Hf6In2N (P-3m1) was studied in vdW-DF3-opt2 (remark: doubtful: it includes the strain energy of another functional's geometry), where its E$_{f}$ equals -0.55 eV atom⁻¹.

Within r²SCAN, tetragonal MgTe$_{3}$Zn$_{2}$(100) (I$\bar{4}$m2) (8.7-Å-thick slab) is found to have a γ$_{surf}$ of 0.32 J m-2.